SrLuScO4 in #36 | r2SCAN, averaged at 300 K | average effective mass of holes 2.73 m0
LiCuHfSe3 in Cmc21 | r2SCAN, averaged at 300 K | average effective mass of holes 1.18 m0
rhombohedral barium bismuth oxide | r2SCAN, averaged at 300 K | average effective mass of holes 0.67 m0
Mg2PI in #166 | r2SCAN, averaged at 300 K | average effective mass of holes 1.21 m0
Bi3SbBrCl3 in #12 | r2SCAN+rVV10, averaged at 300 K | average effective mass of holes 0.72 m0
HgSbO3 in P-31m | r2SCAN, averaged at 300 K | average effective mass of holes 0.81 m0
Hf2NbHS6 in #160 | r2SCAN+D4, averaged at 300 K | average effective mass of holes 0.50 m0
Hg2P2Se6 in #2 | r2SCAN, averaged at 300 K | average effective mass of holes 0.70 m0
InAlTeO6 in #149 | r2SCAN, averaged at 300 K | average effective mass of holes 5.063 m0
Ag2MnCl4 in Cmmm | r2SCAN+U+rVV10, averaged at 300 K | average effective mass of holes 0.80 m0
NbTe4I in #12 | r2SCAN+D4, averaged at 300 K | average effective mass of holes 0.56 m0
ordered Cd0.5Zn0.5GeO3 in #61 | r2SCAN, averaged at 300 K | average effective mass of holes 3.99 m0